DFT results

Formula	Case	Method	Remark	Result
p(2×2)-O/Ir(111) (0.25 ML, fcc hollow)	surface Ir atom (bonded to H and 9 Ir, and to C of the adsorbate; 1.1 Å below the adsorbate-free surface's top heavy atom) beside reacted Ta(NMe2)5 (split into C10H28N5Ta (on Ir and O) and 2 × H (on Ir)), areal coverage of 0.98 per square nanometer	r²SCAN on r²SCAN+rVV10 geometries	other products may be lower	Bader charge on Ir in the ground state 0.07 e; Bader charge of Ir with the core hole (hole charge included) -0.08 e
single Ir adatom on free-standing monolayer h-BN containing a B monovacancy with its 3 edge atoms substituted by O	relaxed adsorption geometry	r²SCAN+rVV10	-	net atomic charge of Ir from Bader analysis 0.21 e; Hirshfeld-partitioned spin magnetization on Ir 0.74 Bohr magnetons; N↑ − N↓ 1 Bohr magnetons; d_min(Ir–O) 1.90 angstrom; d_min(Ir–B) 1.98 angstrom
single Ir atom on free-standing monolayer 1H-MoS2 with a V_MoS6 vacancy complex (one Mo and its six S neighbours missing)	relaxed adsorption geometry	r²SCAN+rVV10	-	net atomic charge of Ir from Bader analysis -0.78 e; Hirshfeld-partitioned spin magnetization on Ir 0.02 Bohr magnetons; N↑ − N↓ 1 Bohr magnetons; d_min(Ir–Mo) 2.43 angstrom